{"compound": "1T-stannic selenide", "method": "rev-vdW-DF2", "ΔEf [eV per atom]": -0.34, "measured": "formation enthalpy -121.34 kJ/mol, or -0.41919 eV/atom"}